Simulation summary

Q: What does DFT (PBEsol) give for trigonal AlScP$_{2}$ (No. 156)?
A: The computed bandgap is 1.56 eV.